compound  symmetry  case  functional  remark  result  experiment
intermetallic NbWMo  Fmm2  -  DFT-PBE  -  density of states within about 0.4 eV of the Fermi level 0.509 states/eV per atom  -
GaAlSbAs  Cm  4 + 4 superlattice  DFT-PBEsol  -  volume 25.8 Å³ per atom  -
titanium zirconium nitride TiZrN2  P-6m2  -  optB88-vdW  doubtful: it includes the strain energy of another functional's geometry  formation energy -1.82 eV per atom  -
YTaGe2  Pmc21  -  DFT-PBE  -  density of states within about 0.4 eV of the Fermi level 0.378 states/eV per atom  -
Cs2WBr3Cl3  R3m  (1+1) SL  DFT-PBEsol  -  volume 31.1 Å³ per atom  -
TaSbNb2C2S2  Pmn21  (2+2) SL  DFT-PBEsol  -  mean distance from Sb to its 6 nearest neighbours 2.609 Å  -
2H-tungsten diselenide  -  -  GW (G0W0@PBE)  -  calculated band gap 1.23 eV  band gap 1.2 eV (2H, bulk, indirect)
InBPSb  P3m1  -  PET-MAD-S 1.6 (machine-learned potential)  -  volume 21.7 Å³ per atom  -
CsSnI2Br  Pmmm  -  DFT-r2SCAN  -  calculated band gap 1.67 eV  CsSnI2Br (phase not stated): optical gap 1.37 eV (Tauc plot)
In2Ga2SbAs3  R3m  -  SevenNet-0+D3(BJ) (machine-learned potential)  -  volume 27.1 Å³ per atom  -
InSbTe3  -  2D slab, bilayer, parallel stacking, Te above subsurface Te  PBE+D3(BJ)  doubtful  electron affinity 4.49 eV  -
Hg2SeS  P3m1  -  Stillinger-Weber (force field)  -  bulk modulus 59 GPa  -